Computed values

formula, system, method, remark, result
wurtzite AlN containing 16.7 at.% gadolinium relative to total cations, "σ = 0, single SQS configuration, Al40Gd8N48", r²SCAN, -, static dielectric constant perpendicular to c at fixed strain 9.43; clamped static relative permittivity along the c axis 11.47
isolated Ga⁰–W⁰ atom pair, "zero of energy at infinitely separated atoms, lowest electronic state obtained", scalar-relativistic MP2, not checked against measurements, potential energy of interaction with the atoms 0.9 Å apart 271.7 eV
a-Si3N4 surface at coverages of 4.3 nm⁻² for F and 4.3 nm⁻² for NH, "reaction HfCp(NMe2)3 → Hf(C5H5)(NMe2)2* + NMe2* (opening one of the surface's Si-N bonds; HfCp(NMe2)3 = (cyclopentadienyl)tris(dimethylamido)hafnium), 1.16 nm² surface unit cell", ωB97M-V//r2SCAN+rVV10, r2SCAN+rVV10 missed its lab check on barriers; a higher saddle may lie on the way; crowded by its periodic images; its edge-sharing tetrahedra may be unusually reactive; one patch of a glass that a learned potential made; the saddle covers only part of the step; the slab has a lower form, apparent barrier (transition state vs. separated reactants) -0.95 eV
an O vacancy in a stack of amorphous Al2O3 between W(110) electrodes, "3.7 Å from the electrode's outer plane at interface 1, in the amorphous Al2O3, at a site bonded to 3 Al, 8.8×10¹³ per cm²", r²SCAN, one site in one model; not checked against measurements, "ΔEf at the gate-electrode Fermi level, O2 molecules as reference 6.59 eV; O scavenging energy, site to electrode interstitial (negative if favorable) 6.89 eV"
L12 Cu3Pd, -, r²SCAN, not checked against measurements, squared free-carrier (Drude) plasma energy 52.2 eV²
gas-phase reaction GeBr4 + HF → GeFBr3 + HBr, -, transition-state theory on CCSD(T)//PBE0-D3(BJ), not checked against measurements; the barrier from the reactants' complex may be much higher, base-10 logarithm of the per-molecule reaction rate in s⁻¹ at 200 °C and p(co-reactant) = 100 Pa -11.3; base-10 logarithm of the per-molecule reaction rate in s⁻¹ at 300 °C and p(co-reactant) = 100 Pa -8.8; base-10 logarithm of the per-molecule reaction rate in s⁻¹ at 400 °C and p(co-reactant) = 100 Pa -6.9
polar orthorhombic (Pca21) HfO2 with Ti on 6.25% of the cation sites, "(001) film at -3% biaxial strain, one quasi-random Hf30Ti2O64 cell, uniform polarization reversal through the tetragonal structure", r2SCAN+rVV10, "the tetragonal structure is no minimum here, so the path may pass by others", volume per cation site (TS) 31.47 Å^3; computed E_gap (at the transition state) 3.41 eV
clean W(110) surface, "reaction HfCp(NMe2)3 → C11H22HfN3* + H* (by C-H scission; HfCp(NMe2)3 = (cyclopentadienyl)tris(dimethylamido)hafnium) at a full inhibitor layer of pyridine (bound by pyridine → C5H4N* + ½ H2; 4.7 per nm²), 1.48 nm² supercell, gas pressure 10 Pa", transition-state theory on r2SCAN+rVV10, not checked against measurements; with estimated vibrations, "kB T² d ln k/dT for the reaction from the adsorbed state at 250 °C 2.72 eV; lg(A/s⁻¹) for the forward reaction of the adsorbed reactant, T = 250 °C 8.2; common logarithm of the forward reaction rate coefficient (per second, from the adsorbed state) at 250 °C -18.0; log10 of the fraction of impinging molecules that react at 250 °C -31.4"